Crystal; Symmetry; Case; Theory; Remark; Result
CeRuAsO; P4/nmm; -; DFT-HSE06; -; "density of states within about 0.2 eV of the Fermi level 0.155 states/eV per atom; spin polarisation near the Fermi level -2.15 %; largest spin moment on one atom 0.900 μB"
Ni3Ag; I4/mmm; -; HSE12s; doubtful: the run may have ended in a false, metastable or unconverged electronic or spin state; "density of states within about 0.2 eV of the Fermi level 0.341 states/eV per atom; spin polarisation near the Fermi level -39.39 %; largest spin moment on one atom 1.083 μB"
NbW2Mo4; I4mm; -; WC; -; density of states within about 0.2 eV of the Fermi level 0.470 states/eV per atom
YPdHg; P-62m; -; DFT-r2SCAN; -; density of states within about 0.2 eV of the Fermi level 0.650 states/eV per atom
Co3GaAl2In; C2/m; ε_biax = -1.5% in the (001) plane; DFT-r2SCAN; -; "density of states within about 0.2 eV of the Fermi level 0.390 states/eV per atom; spin polarisation near the Fermi level 25.57 %; largest spin moment on one atom 0.539 μB"
Ir7Pt; Fmm2; +3% uniaxial strain along [001]; LAK; -; density of states within about 0.2 eV of the Fermi level 1.301 states/eV per atom
La4NiAg2Ga; R-3m; lattice parameters set to La4AuAg2Ga values; DFT-r2SCAN; -; density of states within about 0.2 eV of the Fermi level 0.714 states/eV per atom
Ru3MoN2; P3m1; -; r2SCAN+rVV10; -; density of states within about 0.2 eV of the Fermi level 0.717 states/eV per atom